r2SCAN-D4//ωB97X-D3(BJ) gives the gas-phase ion-pair formation e⁻ + InMe3(NHMe2) → InMe2(NHMe2)⁺ + CH3⁻ + e⁻ (remark: not checked against measurements) a thermochemical reaction threshold ΔE(0 K) of 7.69 eV.

ωB97M-V//ωB97X-D3(BJ) predicts that the gas-phase electron-impact dissociative ionization AgS + e⁻ → Ag⁺ + S + 2e⁻ (remark: not checked against measurements) has a thermochemical reaction threshold ΔE(0 K) of 9.68 eV.

B2GP-PLYP-D3(BJ)//ωB97X-D3(BJ) gives the gas-phase dissociative electron attachment e⁻ + RhMeF → RhF⁻ + CH3 (remark: not checked against measurements; a ground state's spin is unsure) a thermochemical reaction threshold ΔE(0 K) of 0.93 eV.

B2GP-PLYP-D3(BJ)//ωB97X-D3(BJ) predicts that the gas-phase ion-pair formation e⁻ + Si(NH2)(NMe2)2 → Si(NH2)(NMe2)⁺ + NMe2⁻ + e⁻ (remark: not checked against measurements) has a thermochemical reaction threshold ΔE(0 K) of 9.21 eV.